Calculated properties

adlayer of MoCp on Si-terminated hexagonal MoSi2(10-11), 1.78 nm² of surface per periodic cell; rev-vdW-DF2 (remark: not checked against measurements; the surface itself rearranges); mean formation energy per adsorbate (3.4 per nm², against Mo(s), CH4(g) and H2(g)): 4.45 eV; mean formation energy per adsorbate (4.5 per nm², against Mo(s), CH4(g) and H2(g)): 5.14 eV
SiH overlayer on Ir(211), 1.09 nm² of surface per periodic cell; RPBE//rev-vdW-DF2; mean formation energy per adsorbate (0.9 per nm², against SiH4(g) and H2(g)): -2.41 eV; mean formation energy per adsorbate (3.7 per nm², against SiH4(g) and H2(g)): -2.22 eV; mean formation energy per adsorbate (5.5 per nm², against SiH4(g) and H2(g)): -1.97 eV; mean formation energy per adsorbate (7.3 per nm², against SiH4(g) and H2(g)): -1.79 eV; mean formation energy per adsorbate (9.1 per nm², against SiH4(g) and H2(g)): -1.62 eV; mean formation energy per adsorbate (11.0 per nm², against SiH4(g) and H2(g)): -1.44 eV
an adlayer of atomic I on Ni-terminated δ-Ni2Si(100) (axes b < a < c), 1.05 nm² cell; optB88-vdW//rev-vdW-DF2 (remark: not checked against measurements; at best metastable in rev-vdW-DF2; a forced packing, past saturation); mean formation energy per adsorbate (8.6 per nm², against I2(g)): -1.01 eV
an adlayer of CH on Si-terminated Mo5Si3(110), 1.01 nm² cell; r²SCAN+rVV10//rev-vdW-DF2 (remark: not checked against measurements); mean formation energy per adsorbate (1.0 per nm², against CH4(g) and H2(g)): 1.03 eV; mean formation energy per adsorbate (4.0 per nm², against CH4(g) and H2(g)): 1.06 eV; mean formation energy per adsorbate (6.0 per nm², against CH4(g) and H2(g)): 1.10 eV; mean formation energy per adsorbate (8.0 per nm², against CH4(g) and H2(g)): 1.27 eV
layer of adsorbed SiH on Si-terminated HfSi(210) (lattice parameters b < c < a), 1.07 nm² of surface per periodic cell; rev-vdW-DF2 (remark: not checked against measurements; lies above a mixture of thinner and denser layers in rev-vdW-DF2); mean formation energy per adsorbate (5.6 per nm², against SiH4(g) and H2(g)): -0.43 eV
SiH$_3$ adlayer on the Si-terminated ZrSi$_2$(021) surface (c < a < b), 0.92 nm² of surface per periodic cell; rev-vdW-DF2 (remark: not checked against measurements); mean formation energy per adsorbate (1.1 per nm², against SiH4(g) and H2(g)): -1.14 eV; mean formation energy per adsorbate (2.2 per nm², against SiH4(g) and H2(g)): -1.08 eV; mean formation energy per adsorbate (3.3 per nm², against SiH4(g) and H2(g)): -0.92 eV; mean formation energy per adsorbate (4.4 per nm², against SiH4(g) and H2(g)): -0.84 eV; mean formation energy per adsorbate (5.5 per nm², against SiH4(g) and H2(g)): -0.79 eV; mean formation energy per adsorbate (6.6 per nm², against SiH4(g) and H2(g)): -0.71 eV
SiCl overlayer on Ni(111), 0.85 nm² of surface per periodic cell; optB88-vdW//rev-vdW-DF2 (remark: not checked against measurements); mean formation energy per adsorbate (9.4 per nm², against SiH4(g), HCl(g) and H2(g)): -1.97 eV; mean formation energy per adsorbate (10.6 per nm², against SiH4(g), HCl(g) and H2(g)): -1.79 eV
an adlayer of atomic Rh on Si-terminated MnP-type RhSi(011) (axes b < a < c), 1.58 nm² cell; r²SCAN+rVV10//rev-vdW-DF2 (remark: not checked against measurements; the surface itself rearranges); mean formation energy per adsorbate (12.6 per nm², against Rh(s)): 0.34 eV; mean formation energy per adsorbate (17.7 per nm², against Rh(s)): 0.33 eV; mean formation energy per adsorbate (20.2 per nm², against Rh(s)): 0.34 eV
NH$_2$(ads) layer on TiSi$_2$(131) (C54 phase, Si/Ti-term., a < b < c), 1.11 nm² of surface per periodic cell; r²SCAN+rVV10//rev-vdW-DF2 (remark: not checked against measurements; at best metastable in rev-vdW-DF2; lies above a mixture of thinner and denser layers in rev-vdW-DF2); mean formation energy per adsorbate (13.6 per nm², against NH3(g) and H2(g)): -0.33 eV
adlayer of RuCp on Ru(10-15), 1.35 nm² of surface per periodic cell; rev-vdW-DF2 (remark: not checked against measurements; a forced packing, past saturation); mean formation energy per adsorbate (5.2 per nm², against Ru(s), CH4(g) and H2(g)): 5.49 eV
N(CH$_3$)$_2$ adsorbed on Al/Rh-terminated RhAl(110), 1.01 nm² of surface per periodic cell; RPBE//rev-vdW-DF2 (remark: not checked against measurements; the surface itself rearranges; a forced packing, past saturation); mean formation energy per adsorbate (6.9 per nm², against CH4(g), NH3(g) and H2(g)): 4.16 eV
Al(CH$_3$) adsorbed on Al/Ni-terminated NiAl(110), 0.94 nm² of surface per periodic cell; optB88-vdW//rev-vdW-DF2 (remark: not checked against measurements); mean formation energy per adsorbate (1.1 per nm², against Al(s), CH4(g) and H2(g)): -0.39 eV; mean formation energy per adsorbate (2.1 per nm², against Al(s), CH4(g) and H2(g)): -0.43 eV; mean formation energy per adsorbate (3.2 per nm², against Al(s), CH4(g) and H2(g)): -0.45 eV; mean formation energy per adsorbate (4.3 per nm², against Al(s), CH4(g) and H2(g)): -0.48 eV; mean formation energy per adsorbate (5.3 per nm², against Al(s), CH4(g) and H2(g)): -0.48 eV; mean formation energy per adsorbate (6.4 per nm², against Al(s), CH4(g) and H2(g)): -0.47 eV
Mo/N-terminated β-Mo$_2$N(001) with an adsorbed layer of CH, 1.08 nm² of surface per periodic cell; rev-vdW-DF2 (remark: not checked against measurements; the surface itself rearranges); mean formation energy per adsorbate (6.5 per nm², against CH4(g) and H2(g)): 0.83 eV; mean formation energy per adsorbate (7.4 per nm², against CH4(g) and H2(g)): 1.02 eV; mean formation energy per adsorbate (11.1 per nm², against CH4(g) and H2(g)): 1.48 eV; mean formation energy per adsorbate (13.0 per nm², against CH4(g) and H2(g)): 1.65 eV
adlayer of TaCp on Si-terminated TaSi2(10-12), 1.53 nm² of surface per periodic cell; r²SCAN+rVV10//rev-vdW-DF2 (remark: not checked against measurements; the surface itself rearranges; a forced packing, past saturation; may be too high, as it was run without spin); mean formation energy per adsorbate (4.6 per nm², against Ta(s), CH4(g) and H2(g)): 5.52 eV
adlayer of Me-amd on Si-terminated NiSi2(111), 1.15 nm² cell, Me-amd: N,N'-dimethylacetamidinate; RPBE//rev-vdW-DF2 (remark: not checked against measurements); mean formation energy per adsorbate (0.9 per nm², against CH4(g), NH3(g) and H2(g)): 4.90 eV; mean formation energy per adsorbate (1.7 per nm², against CH4(g), NH3(g) and H2(g)): 5.12 eV; mean formation energy per adsorbate (2.6 per nm², against CH4(g), NH3(g) and H2(g)): 5.43 eV; mean formation energy per adsorbate (3.5 per nm², against CH4(g), NH3(g) and H2(g)): 5.89 eV; mean formation energy per adsorbate (4.3 per nm², against CH4(g), NH3(g) and H2(g)): 6.53 eV
layer of CHC adsorbates on the mixed Sc–Si termination of ScSi(010) (axis convention c < a < b), 1.16 nm² of surface per periodic cell; RPBE//rev-vdW-DF2 (remark: not checked against measurements); mean formation energy per adsorbate (6.9 per nm², against CH4(g) and H2(g)): 3.97 eV
layer of Cl adatoms on NiSi(010) with Ni/Si termination (lattice constants b < a < c), 1.16 nm² of surface per periodic cell; r²SCAN+rVV10//rev-vdW-DF2 (remark: not checked against measurements; the surface itself rearranges; at best metastable in rev-vdW-DF2); mean formation energy per adsorbate (12.1 per nm², against Cl2(g)): -1.55 eV
an adlayer of atomic C on Mo(111), 1.2 nm² cell; r²SCAN+rVV10//rev-vdW-DF2 (remark: lies above a mixture of thinner and denser layers in rev-vdW-DF2); mean formation energy per adsorbate (3.3 per nm², against CH4(g) and H2(g)): 1.26 eV
CH$_3$C adsorbed on Co/Si-terminated CoSi$_2$(110), 1.21 nm² of surface per periodic cell; RPBE//rev-vdW-DF2 (remark: not checked against measurements; the surface itself rearranges; lies above a mixture of thinner and denser layers in rev-vdW-DF2); mean formation energy per adsorbate (9.1 per nm², against CH4(g) and H2(g)): 2.94 eV
NH adlayer on the Si-terminated Mo$_3$Si (110) facet, 1.35 nm² of surface per periodic cell; r²SCAN+rVV10//rev-vdW-DF2 (remark: not checked against measurements; the surface itself rearranges); mean formation energy per adsorbate (11.8 per nm², against NH3(g) and H2(g)): -0.30 eV; mean formation energy per adsorbate (13.3 per nm², against NH3(g) and H2(g)): -0.23 eV; mean formation energy per adsorbate (14.0 per nm², against NH3(g) and H2(g)): -0.19 eV; mean formation energy per adsorbate (14.8 per nm², against NH3(g) and H2(g)): -0.18 eV; mean formation energy per adsorbate (15.5 per nm², against NH3(g) and H2(g)): -0.14 eV; mean formation energy per adsorbate (16.3 per nm², against NH3(g) and H2(g)): -0.03 eV
layer of adsorbed CH$_3$O on the Si-terminated PtSi(011) slab (axes labelled so that b < a < c), 1.58 nm² of surface per periodic cell; rev-vdW-DF2 (remark: not checked against measurements; the surface itself rearranges; may be far too high, as forms that rebuild the surface were set aside); mean formation energy per adsorbate (7.6 per nm², against CH4(g), H2O(g) and H2(g)): -0.02 eV; mean formation energy per adsorbate (10.1 per nm², against CH4(g), H2O(g) and H2(g)): 0.35 eV; mean formation energy per adsorbate (10.8 per nm², against CH4(g), H2O(g) and H2(g)): 0.50 eV
F adlayer on the mixed Hf/N-terminated HfN(100) surface, 1.03 nm² of surface per periodic cell; rev-vdW-DF2 (remark: not checked against measurements; the surface itself rearranges; the program warned about an electronic state); mean formation energy per adsorbate (13.6 per nm², against F2(g)): -4.56 eV; mean formation energy per adsorbate (15.6 per nm², against F2(g)): -4.46 eV
an adlayer of NH2 on Rh(211), 1.07 nm² cell; r²SCAN+rVV10//rev-vdW-DF2 (remark: the slab's lower magnetic state isn't used); mean formation energy per adsorbate (0.9 per nm², against NH3(g) and H2(g)): -1.08 eV; mean formation energy per adsorbate (3.7 per nm², against NH3(g) and H2(g)): -0.91 eV; mean formation energy per adsorbate (5.6 per nm², against NH3(g) and H2(g)): -0.77 eV; mean formation energy per adsorbate (7.5 per nm², against NH3(g) and H2(g)): -0.64 eV; mean formation energy per adsorbate (9.4 per nm², against NH3(g) and H2(g)): -0.49 eV; mean formation energy per adsorbate (11.2 per nm², against NH3(g) and H2(g)): -0.33 eV
an adlayer of SiH3 on W(110), 1.14 nm² cell; r²SCAN+rVV10//rev-vdW-DF2 (remark: lies above a mixture of thinner and denser layers in rev-vdW-DF2); mean formation energy per adsorbate (1.8 per nm², against SiH4(g) and H2(g)): -2.79 eV; mean formation energy per adsorbate (2.6 per nm², against SiH4(g) and H2(g)): -2.76 eV
an adlayer of N(CH3)2 on Al-terminated RuAl(100), 1.07 nm² cell; optB88-vdW//rev-vdW-DF2 (remark: not checked against measurements; a forced packing, past saturation; the program warned about an electronic state); mean formation energy per adsorbate (7.4 per nm², against CH4(g), NH3(g) and H2(g)): 2.24 eV
overlayer of (CH$_3$)$_3$CN on the N-terminated (10$\bar{1}$1) surface of ε-TaN, 1.96 nm² of surface per periodic cell; optB88-vdW//rev-vdW-DF2 (remark: not checked against measurements); mean formation energy per adsorbate (0.5 per nm², against CH4(g), NH3(g) and H2(g)): 0.38 eV; mean formation energy per adsorbate (1.0 per nm², against CH4(g), NH3(g) and H2(g)): 0.34 eV; mean formation energy per adsorbate (1.5 per nm², against CH4(g), NH3(g) and H2(g)): 0.34 eV; mean formation energy per adsorbate (2.0 per nm², against CH4(g), NH3(g) and H2(g)): 0.35 eV; mean formation energy per adsorbate (2.6 per nm², against CH4(g), NH3(g) and H2(g)): 0.42 eV; mean formation energy per adsorbate (3.1 per nm², against CH4(g), NH3(g) and H2(g)): 0.51 eV
an adlayer of atomic N on Co/Si-terminated CoSi(100), 1.17 nm² cell; rev-vdW-DF2 (remark: not checked against measurements; the surface itself rearranges; lies above a mixture of thinner and denser layers in rev-vdW-DF2); mean formation energy per adsorbate (6.8 per nm², against N2(g)): 0.20 eV; mean formation energy per adsorbate (8.5 per nm², against N2(g)): 0.13 eV
an adlayer of CH3O on Al/Co-terminated CoAl(110), 0.91 nm² cell; RPBE//rev-vdW-DF2 (remark: not checked against measurements); mean formation energy per adsorbate (1.1 per nm², against CH4(g), H2O(g) and H2(g)): 0.90 eV; mean formation energy per adsorbate (2.2 per nm², against CH4(g), H2O(g) and H2(g)): 0.87 eV; mean formation energy per adsorbate (4.4 per nm², against CH4(g), H2O(g) and H2(g)): 0.91 eV; mean formation energy per adsorbate (6.6 per nm², against CH4(g), H2O(g) and H2(g)): 1.04 eV; mean formation energy per adsorbate (7.7 per nm², against CH4(g), H2O(g) and H2(g)): 1.13 eV; mean formation energy per adsorbate (8.8 per nm², against CH4(g), H2O(g) and H2(g)): 1.23 eV
an adlayer of EtCp on Co(0001), 1.33 nm² cell; r²SCAN+rVV10//rev-vdW-DF2 (remark: not checked against measurements; at best metastable in rev-vdW-DF2; a forced packing, past saturation; its magnetic state may differ from rev-vdW-DF2's); mean formation energy per adsorbate (4.5 per nm², against CH4(g) and H2(g)): 7.57 eV
SiCl overlayer on Cu(111), 0.9 nm² of surface per periodic cell; RPBE//rev-vdW-DF2; mean formation energy per adsorbate (1.1 per nm², against SiH4(g), HCl(g) and H2(g)): -0.54 eV; mean formation energy per adsorbate (3.3 per nm², against SiH4(g), HCl(g) and H2(g)): -0.82 eV; mean formation energy per adsorbate (4.4 per nm², against SiH4(g), HCl(g) and H2(g)): -0.81 eV; mean formation energy per adsorbate (5.5 per nm², against SiH4(g), HCl(g) and H2(g)): -0.78 eV; mean formation energy per adsorbate (6.7 per nm², against SiH4(g), HCl(g) and H2(g)): -0.68 eV; mean formation energy per adsorbate (10.0 per nm², against SiH4(g), HCl(g) and H2(g)): -0.37 eV